First-principles data

With r²SCAN on HSE06 geometries, we obtain for a technetium substitutional on gallium in α-gallium nitride (charge +1, spin 1/2, about Cs symmetry, nucleus: Ga with 4 N at 1.93 to 1.97 Å, 3.26 Å from the atom with the most spin, mean of 2 alike) (remark: the isotropic part lacks core polarization; in a test radical the isotropic part was over 25% off the all-electron value) an isotropic ⁶⁹Ga hyperfine coupling a of 5.06 MHz and an axial ⁶⁹Ga hyperfine coupling b (A∥ = a + 2b) of 1.36 MHz.